Simulation summary

gaseous [PbH2]2
functional: PBE0-D3(BJ)
smallest Pb-H interatomic distance, central atom to ligand: 1.845 Å
d_max(Pb-H), center to ligand: 2.029 Å
q(Pb) of the central atom, IAO: 0.32 e
net atomic charge of the central lead atom by Bader partitioning: 0.75 e
spacing between the two central atoms: 3.254 Å